Within r2SCAN+rVV10, N,N'-diisopropyl-N'',N''-dimethylguanidine adsorbed on α-cristobalite SiO2(101) with 4.9 single silanols per nm² (intact molecule, surface coverage 0.61 nm^-2) (remark: at best metastable, as a reacted form is lower in r2SCAN+rVV10) is found to have a surface deformation energy of 0.49 eV, a distortion energy of the adsorbate, E$_{dist}$,ads of 0.09 eV, an interaction energy of the deformed adsorbate and surface of -1.83 eV and an E$_{c}$^nl contribution to E$_{ads}$ of -0.53 eV.